Calculated properties

compound	case	theory	remark	result
gas-phase abstraction Ru(PhEt)(chd) + CH3 → Ru(cyclo[CH2CHCHCHCHCH])(PhEt) + CH4	PhEt: ethylbenzene, chd: 1,3-cyclohexadiene	PBE0-D3(BJ)//ωB97X-D3(BJ)	the same calculation in ωB97M-V missed its lab check on transition metals' reaction enthalpies	H(products) − H(reactants) at 298 K -78.0 kJ/mol
gas-phase abstraction from SiH2(CH3)2 by OH to form SiH(CH3)2 and H2O	-	r2SCAN-D4//ωB97X-D3(BJ)	-	H(products) − H(reactants) at 298 K -104.5 kJ/mol
gas-phase reaction P(NHMe)3 → PH(NHMe)2 + HN=CH2	-	CCSD(T)//PBE0-D3(BJ)	not checked against measurements	molar enthalpy of reaction, Δ_rH_m, at 298 K 124.1 kJ/mol
gas-phase reaction ZrCp2Me2 + NH3 → ZrCpMe2(NH2) + CpH	-	ωB97M(2)//PBE0-D3(BJ)	not checked against measurements	molar enthalpy of reaction, Δ_rH_m, at 298 K 119.9 kJ/mol
gas-phase reaction BH2OH → BHOH + H	-	ωB97M-V//PBE0-D3(BJ)	not checked against measurements	298 K enthalpy of reaction 438.4 kJ/mol
protonolysis channel of the gas-phase MoCl5 + HN(CH3)2 reaction leading to Mo(N(CH3)2)Cl4 + HCl	-	PBE0-D3(BJ)//ωB97X-D3(BJ)	the same calculation in ωB97M-V missed its lab check on transition metals' reaction enthalpies	H(products) − H(reactants) at 298 K -38.4 kJ/mol
the gas-phase abstraction Ni(dmap)2 + H → Ni(CH3N(CH2)CH2CH(CH3)O)(dmap) + H2	dmap: 1-dimethylamino-2-propoxide	PW6B95-D3(BJ)//ωB97X-D3(BJ) (ωB97X-V for some structures)	the same calculation in ωB97M-V missed its lab check on transition metals' reaction enthalpies; spin-contaminated	H(products) − H(reactants) at 298 K -66.8 kJ/mol
gas-phase reaction Ag(NEt2) → Ag(NHEt) + C2H4	-	PBE0-D3(BJ)	not checked against measurements	molar enthalpy of reaction, Δ_rH_m, at 298 K 97.5 kJ/mol; entropy of reaction, ΔS_rxn (T = 298 K, P = 1 bar) 168 J/(mol K)
gas-phase reaction Hf(OiPr)4 + H2S → Hf(OiPr)3(SH) + iPrOH	-	ωB97M-V//PBE0-D3(BJ)	not checked against measurements	molar enthalpy of reaction, Δ_rH_m, at 298 K 35.9 kJ/mol; ΔrG (298 K, 1 bar) 26 kJ/mol; ΔrG (500 K, 1 bar) 18 kJ/mol; ΔrG (700 K, 1 bar) 9 kJ/mol
gas-phase reaction Ti(OMe)4 + H2O → Ti(OH)(OMe)3 + MeOH	-	ωB97M-V//PBE0-D3(BJ)	not checked against measurements	molar enthalpy of reaction, Δ_rH_m, at 298 K 8.9 kJ/mol; ΔrG (298 K, 1 bar) 1 kJ/mol; ΔrG (500 K, 1 bar) -6 kJ/mol; ΔrG (700 K, 1 bar) -13 kJ/mol
gas-phase reaction Ti(OEt)4 → Ti(OH)(OEt)3 + C2H4	-	ωB97M-V//PBE0-D3(BJ)	not checked against measurements	molar enthalpy of reaction, Δ_rH_m, at 298 K 60.1 kJ/mol; ΔrG (298 K, 1 bar) 14 kJ/mol; ΔrG (500 K, 1 bar) -21 kJ/mol; ΔrG (700 K, 1 bar) -57 kJ/mol
gas-phase reaction SiH(NMe2)3 → SiH2(NMe2)2 + MeN=CH2	-	PBE0-D3(BJ)	not checked against measurements	molar enthalpy of reaction, Δ_rH_m, at 298 K 172.3 kJ/mol; entropy of reaction, ΔS_rxn (T = 298 K, P = 1 bar) 179 J/(mol K)
the gas-phase reaction GaCl2(NHMe) → GaHCl2 + HN=CH2	-	PBE0-D3(BJ)	not checked against measurements	molar enthalpy of reaction, Δ_rH_m, at 298 K 153.2 kJ/mol; entropy of reaction, ΔS_rxn (T = 298 K, P = 1 bar) 153 J/(mol K)
gas-phase reaction SiCl3(CH2CH2CH3) + Si(OCH3)(OSiH3)3 → SiCl2(OCH3)(CH2CH2CH3) + SiCl(OSiH3)3	second reactant: a molecular model of a methoxy group; surface modeled: silica	PW6B95-D3(BJ)//ωB97X-D3(BJ)	not checked against measurements	H(products) − H(reactants) at 298 K -5.3 kJ/mol
the gas-phase reaction AlH2(iPr-amd) → AlH2(CH3CH(CH3)NC(CH3)NCHCH3) + CH3	iPr-amd: N,N'-diisopropylacetamidinate	PBE0-D3(BJ)	not checked against measurements; a structure keeps a stray imaginary mode	298 K enthalpy of reaction 308.0 kJ/mol; ΔS_reaction (T = 298 K, P = 1 bar) 180 J/(mol K)
gas-phase ligand exchange InCp + Al(CH3)3 → In(CH3) + Al(CH3)2Cp	-	PW6B95-D3(BJ)//ωB97X-D3(BJ)	not checked against measurements	H(products) − H(reactants) at 298 K 100.7 kJ/mol
gas-phase abstraction from MoF6 by SiH3 to form MoF5 and SiH3F	-	r2SCAN-D4//ωB97X-D3(BJ)	the same calculation in ωB97M-V missed its lab check on transition metals' reaction enthalpies	H(products) − H(reactants) at 298 K -197.7 kJ/mol
gas-phase reaction Si(CH3)2(N(CH3)2)2 + Si(OH)2(OSiH3)2 → Si(CH3)2(N(CH3)2)(OSi(OH)(OSiH3)2) + HN(CH3)2	second reactant: a molecular model of a geminal silanol; surface modeled: silica	r2SCAN-D4//ωB97X-D3(BJ)	not checked against measurements	H(products) − H(reactants) at 298 K -80.0 kJ/mol
the gas-phase reaction SiI3OCH(CH2N(CH3)2)(CH3) → CH3N(CH3)CH2CHCH2 + SiI3OH	-	r2SCAN+rVV10//PBE0-D3(BJ)	not checked against measurements	298 K enthalpy of reaction 82.5 kJ/mol
gas-phase reaction BEt3 + HF → BEt2F + C2H6	-	CCSD(T)//PBE0-D3(BJ)	-	molar enthalpy of reaction, Δ_rH_m, at 298 K -145.6 kJ/mol
the gas-phase reaction InCp3 + H2O → InCp2(OH) + CpH	-	PBE0-D3(BJ)	not checked against measurements	molar enthalpy of reaction, Δ_rH_m, at 298 K 25.9 kJ/mol; entropy of reaction, ΔS_rxn (T = 298 K, P = 1 bar) 8 J/(mol K)
gas-phase reaction SiCl(CH3)3 + Si(O)(OSiH3)3 → SiCl(CH2)(CH3)2 + Si(OH)(OSiH3)3	second reactant: a molecular model of a non-bridging oxygen, which is an Si-O radical; surface modeled: silica	ωB97M-V//ωB97X-D3(BJ)	not checked against measurements	H(products) − H(reactants) at 298 K -81.3 kJ/mol; reaction free energy ΔG at 100 °C and 1 bar -84.6 kJ/mol; reaction free energy ΔG at 200 °C and 1 bar -85.9 kJ/mol; reaction free energy ΔG at 300 °C and 1 bar -87.4 kJ/mol; reaction free energy ΔG at 400 °C and 1 bar -89.0 kJ/mol
gas-phase reaction GeH3(SiMe3) → GeH2 + SiHMe3	-	r2SCAN-D4//PBE0-D3(BJ)	not checked against measurements	molar enthalpy of reaction, Δ_rH_m, at 298 K 181.1 kJ/mol
gas-phase reaction CH2NCCH → CHCNCH + H	-	RPBE//PBE0-D3(BJ)	-	298 K enthalpy of reaction 383.3 kJ/mol